{"compound": "Na2Mn3Cl8", "space_group": "C2/m", "method": "r2SCAN+U", "calculated electronic band gap [eV]": 4.34}
{"compound": "La6Ni2Ge", "space_group": "Immm, #71", "method": "DFT (r2SCAN)", "calculated electronic band gap [eV]": 0.00}
{"compound": "KNaFeBr4", "space_group": "P21", "method": "r2SCAN+U+rVV10", "calculated electronic band gap [eV]": 2.95}
{"compound": "Rb3KAg2H6", "space_group": "P-3m1, #164", "method": "hybrid DFT (HSE06)", "calculated electronic band gap [eV]": 3.21}
{"compound": "BaSc2Si3O10", "space_group": "P21/m", "method": "hybrid DFT (HSE06)", "calculated electronic band gap [eV]": 6.84}
{"compound": "ZrPd3In2", "space_group": "P-3m1, #164", "method": "DFT (r2SCAN)", "calculated electronic band gap [eV]": 0.00}
{"compound": "HgTcO4Cl", "space_group": "C2/m, #12", "method": "hybrid DFT (HSE06)", "calculated electronic band gap [eV]": 3.70}
{"compound": "C14H12CoF2O6", "space_group": "P2_1/c, #14", "method": "hybrid DFT (HSE06)", "calculated electronic band gap [eV]": 4.25}
{"compound": "CuSnAs2", "space_group": "I-42d", "method": "hybrid DFT (HSE06)", "calculated electronic band gap [eV]": 0.00}
{"compound": "TaCuZn2", "space_group": "P4/mmm", "method": "DFT (r2SCAN)", "calculated electronic band gap [eV]": 0.00}
{"compound": "In2Se", "space_group": "C2/m", "method": "r2SCAN+rVV10", "calculated electronic band gap [eV]": 0.00}
{"compound": "TiW(PO4)3", "space_group": "R3c", "method": "hybrid DFT (HSE06)", "calculated electronic band gap [eV]": 1.73}
{"compound": "NH4TiOF3", "space_group": "Pma2", "method": "hybrid DFT (HSE06)", "calculated electronic band gap [eV]": 4.56}
{"compound": "VRh6Zn5", "space_group": "Cmmm, #65", "method": "DFT (r2SCAN)", "calculated electronic band gap [eV]": 0.00}
{"compound": "LaNi2Al2", "space_group": "Fddd, #70", "method": "DFT (r2SCAN)", "calculated electronic band gap [eV]": 0.00}
{"compound": "Cs2Ag2CaBr6", "space_group": "C2/m, #12", "method": "r2SCAN+rVV10", "calculated electronic band gap [eV]": 3.02}
{"compound": "BaZnGa6", "space_group": "P4/mmm, #123", "method": "DFT (r2SCAN)", "calculated electronic band gap [eV]": 0.00}
{"compound": "C3H5N3O5Sr", "space_group": "Ima2, #46", "method": "hybrid DFT (HSE06)", "calculated electronic band gap [eV]": 5.98}
{"compound": "Li3Y3HfSe8", "space_group": "R-3m, #166", "method": "hybrid DFT (HSE06)", "calculated electronic band gap [eV]": 2.11}
{"compound": "Ti3TaC2N2", "space_group": "R-3m", "method": "DFT (r2SCAN)", "calculated electronic band gap [eV]": 0.00}
{"compound": "BaMgWF7", "space_group": "P2_1/c, #14", "method": "r2SCAN+U", "calculated electronic band gap [eV]": 4.23}
{"compound": "Na2AgPaBr8", "space_group": "P2/m, #10", "method": "hybrid DFT (HSE06)", "calculated electronic band gap [eV]": 2.02}
{"compound": "BaSrSb4", "space_group": "Pm, #6", "method": "hybrid DFT (HSE06)", "calculated electronic band gap [eV]": 0.00}
{"compound": "Fr2PoBr2Cl4", "space_group": "I4/mmm, #139", "method": "hybrid DFT (HSE06)", "calculated electronic band gap [eV]": 3.54}